r2SCAN predicts that tetragonal MgAl2Te4 (100) in I-4 has a surface energy of 0.5 J/m².
r2SCAN predicts that monoclinic SnIrSe in P21/c has a volume of 20 Å³ per atom.
HSE06 predicts that rhombohedral PbGeS2 in R3m has a calculated band gap of 0.7 eV.
r2SCAN gives orthorhombic BaCu2In5 (103) in Immm (remark: on (103), C next to Ba and Cu, O to Ba and In) a barrier to splitting adsorbed CO2 in r2SCAN of 0.90 eV, a barrier to splitting gaseous CO2 in r2SCAN of 0.619 eV and a transition-state energy for splitting CO2 in r2SCAN of 0.62 eV.